| Formula | Symmetry | System | Functional | Remark | Result |
|---|---|---|---|---|---|
| Ag$_2$Al$_2$SeTe$_3$ | C2 | Sr atom occupying an Ag lattice site | HSE | further charges may be stable | transition level above valence band (+1/-1) 1.96 eV; transition level below conduction band (+1/-1) 0.11 eV |
| polar orthorhombic HfO$_2$ | Pca2$_1$ | F atom occupying an O lattice site neighboring a La atom occupying a Hf lattice site | PBE0 | - | transition level above valence band (+1/0) 0.98 eV; transition level above valence band (0/-2) 5.93 eV |